Calculated properties

formula; space group; case; theory; result
(100)-oriented orthorhombic MgBa2P2 surface; #36; slab thickness = 6.6 Å; hybrid DFT (HSE06); VBM depth below vacuum 3.42 eV
orthorhombic Ir3MnLa2Si4; #21; -; hybrid DFT (HSE06); "density of electronic states g(E) within roughly 0.4 eV on either side of the Fermi level 0.453 states/eV per atom; spin polarization ratio near the Fermi energy 1.85 %; largest single-site spin moment (m_max) 4.071 μB"
(100)-oriented monoclinic RhSrBaO3 surface; #12; slab thickness = 13.0 Å; DFT (PBEsol); surface energy σ 0.59 J/m2
(100)-oriented tetragonal Na2FrSbS4 surface; #121; slab thickness = 3.7 Å; hybrid DFT (HSE06); calculated direct gap Eg,dir 3.223 eV